First-principles data

formula, space group, system, method, remark, ⁴⁷Ti isotropic hyperfine coupling constant [MHz], dipolar hyperfine constant T for ⁴⁷Ti (A∥ = a_iso + 2T) [MHz]
tetragonal SrTiO3, I4/mcm, "Hg on Ti's site, charge -1, spin 1/2, about C1 symmetry, nucleus: Ti with 6 O at 1.87 to 2.08 Å, 3.93 Å from the atom with the most spin", r2SCAN on HSE06 geometries, this charge is never the stable one; some of the distortion may be the host's own; in a test radical the isotropic part was over 25% off the all-electron value, -7.75, -1.59